* Si (Fd-3m), Si vacancy at the Frank partial of interstitial type, Burgers vector 1/3⟨111⟩, line along ⟨110⟩, fault plane (111), core structure: 5/7 ring, with every atom fourfold, one defect per 15.4 Å of line: dielectric-dependent r²SCAN hybrid on r²SCAN geometries (remark: the same calculation in r2SCAN missed its lab check) segregation energy to the dislocation for charge state 0, sign chosen so that positive means attraction 2.76 eV